Within LDA, a freestanding sheet of PbS₂Sn (P2₁/m) (3L) (remark: doubtful) is found to have an electron affinity (EA) of 4.08 eV.

Within PBE+D3(BJ), the (112̄0) facet of Cd₂SSe (P3m1) (film 8.6 angstroms in thickness) is found to have an electron affinity (EA) of 4.27 eV.